Calculated properties

We ran HSE06 on PtHg4 (space group Im-3m, No. 229) (r2SCAN-optimized geometry) and found that its product ρλ of resistivity and mean free path (constant mean free path) is 36.4 ×10⁻¹⁶ Ω m².
We ran PBEsol + Boltzmann transport with a constant relaxation time on Li4RhH5 (space group I4/mmm) (r2SCAN structure) (remark: the same calculation in r2SCAN missed its lab check on Hall coefficients for a constant mean free path) and found that its ordinary weak-field Hall coefficient at 295 K (negative if electron-like) (field along a) is -0.627 ×10⁻¹⁰ m³/C, its ordinary weak-field Hall coefficient at 295 K (negative if electron-like) (field along c) is -5.38 ×10⁻¹⁰ m³/C and its ordinary weak-field Hall coefficient at 295 K (negative if electron-like) (averaged over directions) is -2.21 ×10⁻¹⁰ m³/C.
When gaseous GaH(NMe2) (name: (dimethylamido)hydridogallium) is calculated with ωB97X-D3(BJ), the Hirshfeld charge on the Ga atom is 0.30 e, the Hirshfeld charge on the lone H on the central Ga is -0.12 e, the Hirshfeld charge on the dimethylamido ligand is -0.18 e, the Hirshfeld spin population on the Ga atom is 0.77, the Hirshfeld spin population on the lone H on the central Ga is 0.13 and the Hirshfeld spin population on the dimethylamido ligand is 0.10.
When a Zn atom (neighbours O at 1.92, 2.00 and 2.02 Å; H at 1.61 Å; nearest metal Zn at 2.88 Å; 1.61 Å from the defect) at interstitial H (charge -1; as H on metal; nearest metals Zn at 1.6 Å, Zn at 1.6 Å, In at 2.7 Å, Zn at 3.1 Å and Zn at 3.2 Å) in amorphous oxide with a metal composition of In:Ga:Zn = 1:3:6 is calculated with LAK ΔSCF on r²SCAN geometries (remark: not checked against measurements; a learned potential made the glass; usually not the lowest form at this charge; includes a lasting rearrangement of the glass; without the cell's charged background, about 0.2 eV higher per unit of positive charge), the core-level Zn 2p binding-energy shift (relative to its element's mean in the defect-free film) is 0.10 eV.